MgZnSi2P4O16 (C2/m) was studied in r2SCAN meta-GGA, where its formation energy equals -2.56 eV/atom.
C18H8N4O2 (C2/m, no. 12) was studied in HSE06+D3, where its calculated band gap equals 2.87 eV.
MoTe6V2 (C2/m, no. 12) was studied in rVV10 (remark: doubtful), where its density of states within about 0.2 eV of the Fermi level equals 0.450 states/eV per atom.
Hf2K2O5 (C2/m, no. 12) was studied in r2SCAN meta-GGA, where its electron effective mass equals 0.51 m_e.